Computed values

## Ta4CoP [I422]
LDA results
near-Fermi-level density of states (DOS, window half-width ≈ 0.4 eV): 0.689 states/eV per atom

## TaW2B4 [Immm, No. 71], neutral H_i, 35 atoms per supercell
r²SCAN+SOC results
near-Fermi-level density of states (DOS, window half-width ≈ 0.4 eV): 0.306 states/eV per atom

## CaInBr3, film, in (010) orientation,, ≈14 Å thick, In → Ag substitution at the outermost In sites
PBEsol results
mean nearest-neighbour distance: 2.790 Å
separation of the outermost nuclei along the surface normal: 11.12 Å
distance from a substituted site to the nearest host atom in the film: 2.617 Å

## Ba2V3O9 [P21], Hf substituting for V (site 3 of 3), 1 in 6
r²SCAN0 results
computed ε(lowest unoccupied) − ε(highest occupied): 4.744 eV
total spin magnetic moment of the cell: 1 μ_B
largest single-site spin moment (m_max): 1.019 μ_B

## MgZn2O3 [P-3m1], (11-20) surface, 6.0 Å film
HSE06 results
mean nearest-neighbour distance: 1.988 Å
film thickness (nucleus to nucleus): 4.482 Å
separation of the closest pair of atoms: 1.967 Å

## BaSrB2F10 [Imm2, No. 44]
HSE06 results
remark: doubtful: the cell and its end members may not have kept one structure
mixing energy relative to BaBF5 and SrBF5 in the Amm2 structure: 1.490 meV/atom

## (11-20) Fe2Co2Ni surface [R3m, No. 160], slab thickness = 7.4 Å
MACE-MPA-0 (machine-learned potential) results
surface energy per unit area: 2.36 J/m2

## Sr4Au5Ge3 [Cm]
r2SCAN results
near-Fermi-level density of states (DOS, window half-width ≈ 0.4 eV): 0.298 states/eV per atom

## (010) LaTaN2O surface [Pbcm, No. 57], slab thickness = 8.4 Å
vdW-DF results
remark: doubtful: it includes the strain energy of another functional's geometry
surface energy per unit area: 1.43 J/m2

## WRu5Si4 [P4/mmm]
rev-vdW-DF2 results
remark: doubtful
near-Fermi-level density of states (DOS, window half-width ≈ 0.4 eV): 0.307 states/eV per atom

## Na2Li2ZrSO3 [Cm, No. 8]
r2SCAN results
E_f: -2.30 eV atom⁻¹

## NbMo2Si6 [C222, No. 21], vanadium atom occupying a molybdenum lattice site, substitution level 1/8
r²SCAN+rVV10+SOC results
remark: doubtful: it includes the strain energy of another functional's geometry
substitution energy E_sub: -0.05 eV

## MgScInS4 [Imma, No. 74], Sb_S (next to 1 In, 2 Mg and 1 Sc), substitution level 1/16
r2SCAN results
unit cell dimension a: 7.514 Å
lattice constant b: 7.653 Å
cell parameter along the c axis: 10.93 Å
average distance from the dopant site to its 4 nearest neighbors: 2.805 Å
per-atom volume change ΔV/V_0: 2.685 %

## Zr2V3W [R-3m, No. 166], neutral Va_V, relative to the pure elements, supercell of 24 atoms
r²SCAN+SOC results
ΔE_f: 2.78 eV

## tetragonal Rb2KInF6
HSE06 results
computed largest energy gap near the Fermi level: 7.632 eV
computed ε(lowest unoccupied) − ε(highest occupied): 7.632 eV

## (11-20) NaBeP surface [P6_3/mmc, No. 194], slab thickness = 7.3 Å
PET-MAD-S 1.6 (machine-learned potential) results
surface energy per unit area: 1.04 J/m2

## barium bromide (BaBr2) [P31m, No. 157], neutral v_Br (11-fold site), 27-atom simulation cell, Br-rich chemical potentials
vdW-DF-C09 results
remark: doubtful: it includes the strain energy of another functional's geometry
ΔE_f: 5.57 eV

## TiPdZnAl [F-43m, No. 216]
r²SCAN+SOC results
E_f: -0.53 eV atom⁻¹

## Ca2Pt3NiGe4 [P-4m2, No. 115], neutral v_Pt (4-fold site), relative to the pure elements, supercell of 30 atoms
PBEsol results
ΔE_f: 1.46 eV

## TaTi3Si4 [Cmc2_1, No. 36]
r2SCAN results
E_f: -0.73 eV atom⁻¹

## Sn4SSe7 [Cm, No. 8], 2D sheet, 2L
PBEsol results
remark: doubtful
EA: 5.28 eV

## Y3Sc2InN6 [Pmm2, No. 25]
HSE06 results
computed bandgap: 1.55 eV

## PuAl3 [R-3m, No. 166]
r2SCAN results
remark: not the ground state
near-Fermi-level density of states (DOS, window half-width ≈ 0.4 eV): 0.783 states/eV per atom
spin polarization near the Fermi level: 49.74 %
largest single-site spin moment (m_max): 4.797 μ_B

## Co3In2O8 [C2/m, No. 12]
OFR2 results
remark: doubtful: it includes the strain energy of another functional's geometry
E_f: -1.43 eV atom⁻¹